{"formula": "SnSi2", "sg": "Cm", "case": "In substitutional on Sn (In_Sn) (site 3 of 4), site fraction 1/12", "xc": "GGA-PBEsol", "energy of substitution [eV]": 0.33}
{"formula": "Ta2NbN3", "sg": "P-62c", "case": "neutral N self-interstitial (N_i), 36-atom host supercell, chemical potentials taken from the elemental phases", "xc": "MACE-MPA-0 (machine-learned potential)", "formation energy E_f [eV]": 0.16}
{"formula": "TiCoSi", "sg": "Pnma", "case": "(001) surface, 10.2 Å film", "xc": "GGA-PBE", "remark": "doubtful: it includes the strain energy of another functional's geometry", "specific surface energy [J/m2]": 2.72}
{"formula": "HfZrSn2O8", "sg": "P-1", "xc": "optB88-vdW", "hole effective mass m_h* harmonically averaged over directions [m_0]": 1.754}